Calculated properties

According to r²SCAN+rVV10, melt-quenched amorphous Ga0.32Sn0.3Zn0.21Zr0.17Ox (remark: a learned potential made the glass; this method failed its lab check; its conductivities tend to be low) has an Allen-Feldman thermal conductivity at 600 K of 0.993 W/(m·K). According to r²SCAN+rVV10, amorphous Si36Ge8Se56 (remark: a learned potential made the glass; this method failed its lab check; its conductivities tend to be low) has an Allen-Feldman thermal conductivity at 600 K of 0.182 W/(m·K). At the r²SCAN+rVV10 level, amorphous Ge49S51 (remark: a learned potential made the glass; this method failed its lab check; its conductivities tend to be low) shows an Allen-Feldman thermal conductivity at 600 K of 0.279 W/(m·K). According to r²SCAN+rVV10, melt-quenched amorphous Ti0.7Nb0.3Ox (remark: a learned potential made the glass; this method failed its lab check; its conductivities tend to be low) has an Allen-Feldman thermal conductivity at 600 K of 1.17 W/(m·K). At the r²SCAN+rVV10 level, amorphous Sn72W18Si10 oxide (remark: a learned potential made the glass; this method failed its lab check; its conductivities tend to be low) shows an Allen-Feldman thermal conductivity at 600 K of 0.731 W/(m·K). At the r²SCAN+rVV10 level, amorphous Ta77La23 oxide (remark: a learned potential made the glass; this method failed its lab check; its conductivities tend to be low) shows an Allen-Feldman thermal conductivity at 100 K of 0.357 W/(m·K), an Allen-Feldman thermal conductivity at 150 K of 0.470 W/(m·K), an Allen-Feldman thermal conductivity at 200 K of 0.553 W/(m·K), an Allen-Feldman thermal conductivity at 250 K of 0.613 W/(m·K), an Allen-Feldman thermal conductivity at 400 K of 0.715 W/(m·K) and an Allen-Feldman thermal conductivity at 500 K of 0.749 W/(m·K). According to r²SCAN+rVV10, amorphous Si54Al24Y22 oxynitride with 5% N (remark: a learned potential made the glass; this method failed its lab check; its conductivities tend to be low) has an Allen-Feldman thermal conductivity at 600 K of 0.994 W/(m·K). According to r²SCAN+rVV10, melt-quenched amorphous Ge0.42Ti0.27Nb0.19Hf0.12Ox (remark: a learned potential made the glass; this method failed its lab check; its conductivities tend to be low) has an Allen-Feldman thermal conductivity at 600 K of 0.872 W/(m·K). At the r²SCAN+rVV10 level, melt-quenched amorphous C4H (2.340 g/cc) (remark: a learned potential made the glass; this method failed its lab check; its conductivities tend to be low) shows an Allen-Feldman thermal conductivity at 600 K of 2.38 W/(m·K). At the r²SCAN+rVV10 level, melt-quenched amorphous Zr-doped HfO2 (17 cation % Zr) (remark: a learned potential made the glass; this method failed its lab check; its conductivities tend to be low) shows an Allen-Feldman thermal conductivity at 100 K of 0.420 W/(m·K), an Allen-Feldman thermal conductivity at 150 K of 0.586 W/(m·K), an Allen-Feldman thermal conductivity at 200 K of 0.711 W/(m·K), an Allen-Feldman thermal conductivity at 250 K of 0.802 W/(m·K), an Allen-Feldman thermal conductivity at 400 K of 0.949 W/(m·K) and an Allen-Feldman thermal conductivity at 500 K of 0.994 W/(m·K). At the r²SCAN+rVV10 level, melt-quenched amorphous Ge–Si–Te–Se (46 at.% Ge, 17 at.% Si, 10 at.% Te and 27 at.% Se) (remark: a learned potential made the glass; this method failed its lab check; its conductivities tend to be low) shows an Allen-Feldman thermal conductivity at 600 K of 0.214 W/(m·K). At the r²SCAN+rVV10 level, amorphous Ge43Se40S17 (remark: a learned potential made the glass; this method failed its lab check; its conductivities tend to be low) shows an Allen-Feldman thermal conductivity at 100 K of 0.170 W/(m·K), an Allen-Feldman thermal conductivity at 150 K of 0.184 W/(m·K), an Allen-Feldman thermal conductivity at 200 K of 0.190 W/(m·K), an Allen-Feldman thermal conductivity at 250 K of 0.193 W/(m·K), an Allen-Feldman thermal conductivity at 400 K of 0.197 W/(m·K) and an Allen-Feldman thermal conductivity at 500 K of 0.198 W/(m·K). According to r²SCAN+rVV10, melt-quenched amorphous Si0.66Zn0.34Ox (remark: a learned potential made the glass; this method failed its lab check; its conductivities tend to be low) has an Allen-Feldman thermal conductivity at 600 K of 0.860 W/(m·K). At the r²SCAN+rVV10 level, melt-quenched amorphous Ge–Si–Se–S (23 at.% Ge, 29 at.% Si, 24 at.% Se and 24 at.% S) (remark: a learned potential made the glass; this method failed its lab check; its conductivities tend to be low) shows an Allen-Feldman thermal conductivity at 600 K of 0.220 W/(m·K). At the r²SCAN+rVV10 level, amorphous Zn54In31Al15 oxide (remark: a learned potential made the glass; this method failed its lab check; its conductivities tend to be low) shows an Allen-Feldman thermal conductivity at 100 K of 0.431 W/(m·K), an Allen-Feldman thermal conductivity at 150 K of 0.556 W/(m·K), an Allen-Feldman thermal conductivity at 200 K of 0.641 W/(m·K), an Allen-Feldman thermal conductivity at 250 K of 0.699 W/(m·K), an Allen-Feldman thermal conductivity at 400 K of 0.787 W/(m·K) and an Allen-Feldman thermal conductivity at 500 K of 0.813 W/(m·K). At the r²SCAN+rVV10 level, melt-quenched amorphous Ta0.54Ti0.36Bi0.1Ox (remark: a learned potential made the glass; this method failed its lab check; its conductivities tend to be low) shows an Allen-Feldman thermal conductivity at 600 K of 0.921 W/(m·K).